Computed values

PBEsol gives the La2Ni2Ag (1 0 1) surface (P4/mbm, #127) (6.8 Å film) a density of states within about 0.2 eV of the Fermi level of 0.811 states/eV per atom.
MVS predicts that a (010)-oriented slab of InSn5 (about 14 Å thick ({110} on the underlying tetragonal axes)) has a density of states within about 0.2 eV of the Fermi level of 0.486 states/eV per atom.
HSE06 predicts that the IrCuZnGa (1 0 0) surface (I-4m2, #119) (3.8 Å film) has a density of states within about 0.2 eV of the Fermi level of 0.283 states/eV per atom.
HSE06+D3(BJ) gives a (001)-oriented slab of Se (about 11 Å thick, with Te for the outermost Se) (remark: doubtful: the cells may differ in a second way, such as a distortion that only some of them made, so their differences needn't come from the stated change) a density of states within about 0.2 eV of the Fermi level of 0.262 states/eV per atom.